First-principles data

P_S (site 4 of 4) in Zr₂CoS₄ (Cm) (dopant: P, 25%) was studied in PBEsol+DMFT, where its largest long-lived d-shell local moment in the paramagnetic state equals 1.755 Bohr magnetons and its largest instantaneous d-electron local moment equals 1.931 Bohr magnetons. Within PBEsol+DMFT, neutral Heᵢ in MnRh₂TeO₈ (P2/m) (supercell size: 24 atoms) is found to have a largest long-lived d-shell local moment in the paramagnetic state of 2.976 Bohr magnetons and a largest instantaneous d-electron local moment of 3.149 Bohr magnetons. Within PBEsol+DMFT, neutral Va_Pt (next to 3 Co, 1 Ni and 8 Pt) in Co₂Pt₆Ni (Fmmm) (supercell size: 27 atoms) is found to have a largest long-lived d-shell local moment in the paramagnetic state of 1.702 Bohr magnetons and a largest instantaneous d-electron local moment of 1.972 Bohr magnetons. MoWVSnS₈ (Cm) was studied in PBEsol+DMFT, where its largest long-lived d-shell local moment in the paramagnetic state equals 0.938 Bohr magnetons, its largest instantaneous d-electron local moment equals 1.933 Bohr magnetons and its m*/m_band equals 2.005.